{"compound": "free-standing (110) film of 8 cation layers cut from zinc blende (F-43m) AlN", "system": "orientation given in the axes of a 4.4 × 4.4 × 4.4 Å cell, both faces clean", "method": "PBEsol on r²SCAN+rVV10 geometries", "remark": "not checked against measurements", "surface formation energy (mean of both faces) [J/m²]": 2.46, "energy relative to bulk wurtzite (P63mc) [meV per cation]": 561.2, "energy of the crystal that it was cut from relative to the bulk wurtzite (P63mc) phase [meV per cation]": 44.7, "abs(E_vac(top face) − E_vac(bottom face)) [eV]": 0.00}
{"compound": "splitting of chemisorbed SiBrCl into adsorbed SiBr and a chlorine adatom on Si-terminated TaSi₂(101̄2)", "method": "r²SCAN+rVV10//rev-vdW-DF2", "remark": "not checked against measurements", "ΔE of reaction with adsorbates at infinite separation [eV]": -0.84}
{"compound": "[Ru(C₂H₃N₃)(H₂O)₅]3+ in water", "system": "octahedral, doublet, ligand bound by 1 ring N, protonated at ring N; ligand, in any protonation state: 1,2,4-triazole", "method": "ωB97M-V/SMD//B3LYP-D4 with no outer waters", "Ru partial atomic charge (IAO) [e]": 1.40, "intrinsic atomic orbital charge on the 1,2,4-triazole ligand [e]": 0.39, "average intrinsic atomic orbital (IAO) charge per coordinated water molecule [e]": 0.24, "q_IAO(most positive H) [e]": 0.458, "unpaired spin population on the Ru atom": 0.93}
{"compound": "interstitial O in amorphous InGaZnO4 of low density (5.24 g/cm³)", "system": "mean over sites, Fermi level at the conduction band minimum, against ½O2", "method": "HSE06 (relaxed in HSE06)", "remark": "a learned potential made the glass; not checked against measurements, and a related check on crystals missed", "formation energy in charge state 0 [eV]": 0.92, "formation energy in charge state -1 [eV]": 0.17, "formation energy in charge state -2 [eV]": -1.26}
{"compound": "hydroxylated monoclinic HfO2(-111), with 2.3 terminal OH and 2.3 bridging OH per nm²", "system": "surface O atom (bonded to H and Hf, and to Mg of the adsorbate; accepting an H bond from O; 0.2 Å above the adsorbate-free surface's top heavy atom) beside intact adsorbed MgCp2, coverage 0.76 per nm²", "method": "PBEsol ΔSCF on r²SCAN+rVV10 geometries", "remark": "its lab check passed, but had no case like this; partly dissociated, with a bond stretched by over 18%", "BE(O 1s) relative to E_vac of the surface prior to adsorption (single-line experimental calibration) [eV]": 536.71, "O 1s chemical shift referenced to the substrate's own O 1s line [eV]": 1.36}
{"compound": "amorphous In-Ga-Zn-O (In:Ga:Zn = 1:2:1)", "system": "Zn atom (bonded to 5 O; to 4 O without the defect; 3.86 Å from the defect) at an O vacancy holding two H (charge +2; as one H on metal and a hydroxyl; the missing O was bonded to 1 In, 2 Ga and 1 Zn; nearest metals Ga at 1.7 Å, Ga at 2.2 Å, In at 2.4 Å, Zn at 2.5 Å and Zn at 3.6 Å)", "method": "LAK on r²SCAN geometries", "remark": "such values missed their lab check; a learned potential made the glass", "electric quadrupole interaction constant C_Q(⁶⁷Zn) [MHz]": -25.4}
{"compound": "thermally activated ALD of MoSi₂ on the silicon-terminated (101̄1) plane of its hexagonal form, dosing MoCl₅ and then SiH₃Cl", "system": "doses: 10 Pa for 2 s then 100 Pa for 10 s, with 5 s purges", "method": "a mean-field microkinetic model on rev-vdW-DF2 (worse than guessing on published processes)", "remark": "this model missed its lab check; some by-products' volatility is assumed; saturation is unsure, as dense layers rebuild the surface; no growth of MoSi2; that may be false, as this functional puts deposition too far uphill; the amount may depend on the film's assumed reach", "net number of Mo atoms deposited per unit area per cycle at 100 °C [atoms/nm²]": 0.00, "net number of Si atoms deposited per unit area per cycle at 100 °C [atoms/nm²]": 0.00, "net number of Mo atoms deposited per unit area per cycle at 200 °C [atoms/nm²]": 0.00, "net number of Si atoms deposited per unit area per cycle at 200 °C [atoms/nm²]": 0.00, "net number of Mo atoms deposited per unit area per cycle at 300 °C [atoms/nm²]": -0.071, "net number of Si atoms deposited per unit area per cycle at 300 °C [atoms/nm²]": -0.14}
{"compound": "Ga-Zn-O in the amorphous phase (Ga:Zn at. ratio 5:1)", "system": "Ga atom (with a share of the trapped electrons; neighbours O at 1.94, 2.00 and 2.02 Å; nearest metal Zn at 2.40 Å; 3.71 Å from the defect) at interstitial H (charge -1; as a hydroxyl; nearest metals Ga at 2.4 Å, Ga at 2.6 Å, Ga at 2.6 Å, Ga at 2.8 Å and Zn at 2.8 Å)", "method": "r2SCAN meta-GGA", "remark": "a learned potential made the glass; it may ionize in a larger cell; metals trap two of the electrons, and in HSE06 such forms are almost never as stable as charge +1; includes a lasting rearrangement of the glass", "s-electron gain inside the atomic sphere vs. the same atom with no defect": 0.22}
{"compound": "polar orthorhombic (Pca21) ZrO2 with Er on 6.25% of the cation sites and compensating vacancies on 1.56% of the O sites", "system": "stress-free, one quasi-random Zr30Er2O63 cell, uniform polarization reversal with oxygen crossing the cation planes, through Pbcm", "method": "r²SCAN+rVV10", "mean displacement of the anion sublattice relative to the cation sublattice [angstrom]": 0.718, "effective charge per anion over the polarization reversal path [e]": -2.01}
{"compound": "adsorbed HBr on TMS-capped α-cristobalite SiO₂(101), 2.4 O-TMS/nm² and 2.4 OH/nm²", "system": "molecularly adsorbed at 0.61 per nm²", "method": "ωB97M-V//r²SCAN+rVV10", "remark": "not checked against measurements; one of several forms of this termination", "ΔE_ads (negative means binding) [eV]": -0.42}
{"compound": "clean (0001) facet of Ru", "system": "trimethylaluminium adsorbed, in-plane cell area 1.01 nm²", "method": "transition-state theory on r²SCAN+rVV10", "Arrhenius activation energy of molecular desorption at 250 °C [eV]": 2.25, "log₁₀ of the Arrhenius prefactor for desorption of the intact molecule, in s⁻¹, at 250 °C": 19.2, "lg(k_des/s⁻¹), molecular desorption, T = 150 °C": -7.6, "lg(k_des/s⁻¹), molecular desorption, T = 250 °C": -2.5, "lg(k_des/s⁻¹), molecular desorption, T = 350 °C": 1.0, "lg(k_des/s⁻¹), molecular desorption, T = 450 °C": 3.4}
{"compound": "cyclo[CH2CH2CH2CH2CHCH] adsorbed on Si-terminated C54-TiSi2(111)", "method": "rev-vdW-DF2", "change in zero-point energy upon adsorption [eV]": 0.02, "net adsorbate charge (Bader partitioning of the electron density) [e]": -1.19, "work-function difference between the surface with and without the adsorbate, one adsorbate per 1.36 nm² [eV]": -0.47, "highest unscaled harmonic adsorbate frequency ω_max [cm^-1]": 2968}
{"compound": "the aqueous cleavage of the Si-Br bond of Si(SiH3)3-Br (a cluster model of silicon after a halogen's etch) by water (helped by F⁻)", "system": "3 further explicit waters, etchant at 1 mol/L, associative path", "method": "PBE0-D3(BJ)/SMD//B3LYP-D4", "remark": "this method missed its lab check; in ωB97M-V/SMD it lies below a neighboring minimum, so is no barrier from that side", "ΔG(separated reactants → TS2) for Si–Br bond cleavage with 2 transfers of H at 25 °C [kJ/mol]": 5.6}
{"compound": "gas-phase protolysis Ru(EtCp)(dmpd) + HI → Ru(EtCp)I + Hdmpd", "system": "Hdmpd: 2,4-dimethyl-1,3-pentadiene, dmpd: 2,4-dimethylpentadienyl", "method": "ωB97X-D3(BJ)", "length of the new ruthenium–iodine bond in the first reaction product [angstrom]": 2.56, "Mayer bond order (MBO) of the newly formed Ru–I bond in the first product": 0.96, "Hirshfeld charge of Ru in the first product [e]": 0.27, "interatomic distance R(H-C) of the newly created bond in the second product [angstrom]": 1.10, "Mayer's bond order for the new hydrogen-carbon bond in the second-listed product": 0.96}
{"compound": "anatase (titanium dioxide)", "system": "Hᵢ–Al_Ti center, charge 0, C1 symmetry, local vibrational mode: the 2nd highest of 2, a bend or wag of H across its bond to O", "method": "PBEsol at r²SCAN's lattice", "vibrational frequency in the harmonic approximation [cm^-1]": 912}
{"compound": "gas-phase dissociative ionization e⁻ + HfCp(OH) → Hf(OH) + Cp⁺ + 2 e⁻", "method": "B2GP-PLYP-D3(BJ)//ωB97X-D3(BJ)", "remark": "not checked against measurements", "minimum energy thermochemically required for the reaction at 0 K [eV]": 12.61}